HSE06 ΔSCF on r²SCAN geometries run on m-zirconium oxide, In at the Zr position, charge -1, atom: Zr with 7 O at 2.00 to 2.29 Å, 3.9 Å from the defect (remark: such values missed their lab check, which had only other elements) finished: Zr 3d core-level binding energy shift from the defect-free crystal = -0.29 eV